First-principles data

* Te4 Ti1 Zr1 (No. 10): r2SCAN+rVV10 bulk modulus B 29 GPa